Calculated properties

LAK on r2SCAN geometries run on melt-quenched amorphous InGaZnO4 (quench rate 3 K/ps), O atom (bonded to 1 Ga and 2 Zn; 2.99 Å from the defect) at an O vacancy holding one H (charge -1; as H on metal; the missing O was bonded to 1 Ga and 3 Zn; nearest metals Zn at 2.0 Å, Ga at 2.0 Å, In at 2.1 Å, Zn at 2.8 Å and Ga at 2.9 Å) (remark: such values missed their lab check; a learned potential made the glass; metals trap two of the electrons, and in HSE06 such forms are almost never as stable as charge +1) finished: ¹⁷O quadrupolar coupling constant C_Q = 3.50 MHz
r2SCAN+rVV10 run on lone tantalum (Ta) atom on free-standing monolayer hexagonal BN with a single B vacancy whose 3 surrounding atoms are O-substituted, where it lands, in a periodic sheet of 71 atoms finished: HOMO level, with the atom-side vacuum level as zero = -3.52 eV, absolute LUMO level on the vacuum scale, atom side = -2.32 eV